DFT results

## one Nb atom on free-standing pristine monolayer h-BN, where it lands, in a periodic sheet of 72 atoms
HSE06+rVV10 on r²SCAN+rVV10 geometries results
highest occupied eigenvalue aligned to the electrostatic vacuum potential on the atom's side: -4.02 eV
bottom empty electronic level, measured from the vacuum level on the side where the atom sits: -1.77 eV

## one Ti adatom on freestanding monolayer h-BN with a single V_B, in-plane lattice expanded by 4% biaxially, adsorption site, 71-atom periodic sheet
r²SCAN+rVV10 results
highest occupied eigenvalue aligned to the electrostatic vacuum potential on the atom's side: -3.95 eV
bottom empty electronic level, measured from the vacuum level on the side where the atom sits: -2.32 eV

## one Ga atom on free-standing pristine monolayer 1H-MoS2, where it lands, in a periodic sheet of 81 atoms
HSE06+rVV10 on r²SCAN+rVV10 geometries results
remark: the spin state depends on the k-mesh
highest occupied eigenvalue aligned to the electrostatic vacuum potential on the atom's side: -4.25 eV
bottom empty electronic level, measured from the vacuum level on the side where the atom sits: -3.95 eV

## individual Mn atom on a substrate-free, vacancy-free h-BN single layer, adsorption site, 72-atom periodic sheet
r²SCAN+rVV10 results
highest occupied eigenvalue aligned to the electrostatic vacuum potential on the atom's side: -4.47 eV
bottom empty electronic level, measured from the vacuum level on the side where the atom sits: -2.68 eV